Calculated properties

GaInPSb (R3m, #160), neutral vacancy on the indium sublattice (V_In), 28-atom cell, from the pure elements by r2SCAN+SOC (remark: doubtful: it includes the strain energy of another functional's geometry) => defect formation enthalpy ΔHf 1.59 eV
antimony(III) sulfide (Sb2S3) (R-3m, #166), ultrathin sheet, 2 layers by HSEsol => valence band maximum below the vacuum level 5.92 eV
Ca2SbCl (P3m1) by HSE06@PBE => calculated direct gap Eg,dir 1.919 eV
NbHf3C4 (R-3m, #166), neutral vacancy on the niobium sublattice (V_Nb), 32-atom cell, from the pure elements by PET-MAD-S 1.6 (machine-learned potential) => defect formation enthalpy ΔHf 7.46 eV
NaBiTi2O6 (R3) by HSE06+D3(BJ) => calculated max. energy gap near EF 4.085 eV, calculated occupied-unoccupied gap 4.085 eV [measured: Na0.5Bi0.5TiO3 (alloy, R3c): optical gap 3.03 eV (ceramic, direct-gap Tauc extrapolation, UV-visible Tauc plot)]
MgHfO3 (R3c), neutral O interstitial, 40-atom cell, from the pure elements by MACE-MPA-0 (machine-learned potential) => defect formation enthalpy ΔHf 1.40 eV
B33 NiZr, (010) face, 5.0 Å film by LDA (remark: doubtful: it includes the strain energy of another functional's geometry) => surface energy per unit area 1.82 J/m2
Ag5Cl3Br2 (Immm, #71) by PBEsol => calculated band-gap energy 0.59 eV
nickel (Ni) (Fm-3m, #225), (111) face, 9.9 Å film by LDA => electronic density of states near the Fermi level (within about 0.2 eV) 1.678 states/eV per atom, electron spin polarization in an energy window around EF -80.60 %, maximum atom-resolved spin moment 0.714 μB
HfTaC2 (Cm), N substituting for C (site 1 of 6), 16.7% N by PBEsol => electronic density of states near the Fermi level (within about 0.4 eV) 0.274 states/eV per atom
CoNiSi4 (Pmmn), (100) surface, 7.5 Å film by PBEsol => work function Φ 5.06 eV
zinc-blende cadmium(II) sulfide (F-43m, #216), (110) face, 8.3 Å film by PBEsol => valence band maximum below the vacuum level 6.00 eV [measured: CdS (phase not stated): ionisation energy 6.7 eV (single crystal, (110) face, 1x1 surface)]
Ta4SeS (P4mm), (110) surface, 9.4 Å film by PBEsol => electronic density of states near the Fermi level (within about 0.2 eV) 0.568 states/eV per atom
Sn2Si3Ge5 (I-4m2, #119) by PBEsol => lattice constant a 4.072 Å, lattice parameter c 28.99 Å
WTiTe8 (P422, #89), (100) face, 12.9 Å film by PBEsol => surface energy per unit area 0.23 J/m2
Al3Ga3As2Sb4 (C222) by PET-OMat-S (machine-learned potential) => bulk modulus 50 GPa
HZO (HfZrO4) (C2/m, #12), ultrathin sheet, 2 layers by PBE+D3(BJ) => conduction band minimum below the vacuum level 3.45 eV
Al4Li5 (C2/m, #12), aluminum-site zinc (Zn_Al) (next to 3 Al and 11 Li), 1 in 32 by LDA (remark: doubtful: it includes the strain energy of another functional's geometry) => energy of substitution -0.04 eV
AgAl3 (Pm-3m, #221), (111) face, 14.1 Å film by PBE (remark: doubtful) => electronic density of states near the Fermi level (within about 0.2 eV) 0.441 states/eV per atom
In2AlScO6 (R3, #146) by mBJ (remark: doubtful) => directionally averaged hole effective mass (harmonic mean) 3.304 m_0
Al2PAs (R3m, #160), (11-20) face, 6.0 Å film by SevenNet-l3i5 (machine-learned potential) => surface energy per unit area 0.82 J/m2
AlGaO3 (R3m, #160), ultrathin sheet, 1 layer by LDA (remark: doubtful) => conduction band minimum below the vacuum level 4.96 eV
AlNb2C MAX phase by PBE => electronic density of states near the Fermi level (within about 0.4 eV) 0.354 states/eV per atom
Mn2CaGe2 (I4/mmm, #139), (100) face, 3.9 Å film by PBEsol => magnetic moment per atom 1.25 Bohr magnetons per atom